Simulation summary

At the SCAN+rVV10 level, a Ru-for-Bi substitution in mullite-type Bi2Al4O9 (1/4 substitution) shows a net spin moment of the cell of 1 μB and a largest spin moment on one atom of 0.776 μB.
According to r2SCAN, a neutral P vacancy (next to 2 Al and 2 In) in InAl7P3As5 [Cm] (48-atom cell) (remark: doubtful) has a net spin moment of the cell of 0.333 μB and a largest spin moment on one atom of 0.038 μB.
According to PBEsol, a N-for-O substitution (site 4 of 4) in Sc2TaNbO8 [C2] (1/32 substitution) has a net spin moment of the cell of 1 μB.
According to LDA, an Al-for-Zn substitution (site 1 of 5) in HgZn5S3Te3 [P3m1] (1/15 substitution) (remark: doubtful) has a net spin moment of the cell of 0.092 μB and a largest spin moment on one atom of 0.009 μB.
According to HSE06, Ti substituting for Al in In4AlSb5 [I-4] (1 in 4) has a net spin moment of the cell of 1 μB.
At the PBEsol+SOC level, Ir substituting for Pt (site 1 of 3) in PtS [P42/m] (1 in 16) (remark: doubtful: the moment doesn't fit the electron count, so bands are partly filled on this k-mesh) shows a net spin moment of the cell of 0.685 μB, a largest spin moment on one atom of 0.356 μB and a largest orbital moment on one atom, in size of 0.372 μB.
According to r2SCAN, a Cu-for-B substitution in c-boron nitride (1/27 substitution) has a net spin moment of the cell of 2 μB and a largest spin moment on one atom of 0.632 μB.
According to TASK, a Li-for-Zn substitution in chalcopyrite zinc silicon nitride (1/8 substitution) has a net spin moment of the cell of 0.995 μB and a largest spin moment on one atom of 0.132 μB.
At the optB88-vdW level, a Si-for-Te substitution (3-fold site) in GeBi2Te4 [R-3m] (Si doping level: 6.25%) shows a net spin moment of the cell of 0.004 μB and a largest spin moment on one atom of 0.001 μB.
At the SOGGA level, Bi substituting for Sn in SrSnO3 [Cmcm] (1 in 6) (remark: doubtful: the moment doesn't fit the electron count, so bands are partly filled on this k-mesh) shows a net spin moment of the cell of 0.777 μB and a largest spin moment on one atom of 0.137 μB.
According to PBEsol, Tc substituting for Re in Ba2CoReO6 [Fm-3m] (1 in 4) (remark: not the ground state) has a net spin moment of the cell of 8 μB and a largest spin moment on one atom of 2.360 μB.
According to PBEsol, a neutral O interstitial in NiCO3 [R-3c] (40-atom cell) (remark: not the ground state) has a net spin moment of the cell of 16 μB and a largest spin moment on one atom of 1.592 μB.